When CF2 inserting at F2Si in an F-capped Si2O2 ring is calculated with ωB97M-V (PySCF, def2-TZVPD), the activation barrier is 0.067 eV and the ΔE is -1.746 eV. We ran MP2 (Psi4) on the formation of H3Si–GaBr–SnH3 from GaBr and H3Si–SnH3 by insertion and found that its E(TS) − E(separated reactants) for insertion is 113.32 kJ mol⁻¹, its reaction energy ΔE is -34.73 kJ mol⁻¹ and its singlet–triplet splitting of the attacking species is 335.18 kJ mol⁻¹. We ran r2SCAN (VASP, relaxed) on a substitutional indium impurity at the amorphous-Ti0.50Si0.50-on-Si contact (sample 9, atomic plane 2, Si site 4, first shell of 2 Ti and 4 Si) and found that its bulk-to-site segregation energy is -1.95 eV, its change in n-type Schottky barrier height is 0.238 eV and its change in volume relative to the undoped structure is 6.11 Å³. When a Σ3 (110) twist boundary in molybdenum with oxygen replacing the host atoms at both the large-volume and the small-volume site is calculated with LDA (SIESTA, on a learned potential's structure, single-ζ), the GB resistance-area product (RA) is 1.302 fΩ m². We ran PET-MAD (a learned potential) on the W Σ5(310) GB with interstitial B (site 1) and substitutional Si (large-volume site) and found that its average segregation energy per defect is -1.63 eV and its GB excess volume is 1.42 Å. When the C dopant occupying Si site 11 in the amorphous Ti0.50Si0.50 contact film on Si (wide sample 5, neighboring atoms: 4 Ti and 3 Si) is calculated with a tunnelling model on r2SCAN (VASP, relaxed), the log10 of the specific contact resistivity in Ω·cm² is -9.08. We ran BEEF-vdW (VASP, free layers: 2, k points: 12, layers: 6) on oxygen on Pd(111) at +1% strain and found that its O adsorption energy at 1/4 ML coverage is -1.15 eV, its differential Ead of O (θ from 1/4 to 1/2 ML) is -0.573 eV, its differential O adsorption energy from 1/2 to 1 ML is 0.589 eV, its work-function change Δφ at 1/4 monolayer is 0.60 eV and its vertical vibrational frequency of oxygen at a coverage of 1/4 monolayer is 410 cm-1. We ran PET-MAD (a learned potential) on Pt hopping along Si⁴⁺-O-Si⁴⁺ in amorphous SiO2, model A (across 19: Si-O-Si 132°) and found that its energy difference for the hop (final minus initial) is -0.206 eV and its migration barrier is 0.191 eV. We ran a tunnelling model on r2SCAN (VASP, relaxed, k points: 6) on Ga for Si in plane 4 (site 1, with 4 Si as neighbours) at a contact of amorphous Zr0.50Si0.50 on Si, sample 1 and found that its log10 of the specific contact resistivity in Ω·cm² is -9.36. We ran PET-MAD (a learned potential) on S hopping along Sn(for Si¹⁺)-Se(for O)-Si⁴⁺ at a Si(111)/SiO2 interface, model C (across 20: Si-O-Si 135°) and found that its energy difference for the hop (final minus initial) is -0.0543 eV and its migration barrier is 0.951 eV. We ran PET-MAD (a learned potential) on the O2/Ta(110) system at 1/2 ML O precoverage and found that its O2 dissociation barrier height is 0.00 eV and its dissociative adsorption energy of O2 is -10.1 eV. We ran PET-MAD (a learned potential) on a Σ27(552) grain boundary in Mo with S in hole 1 and S for its tight atom and found that its average segregation energy per defect is -2.31 eV, its interfacial energy of the grain boundary is -0.0473 J/m2 and its GB excess volume is 0.904 Å.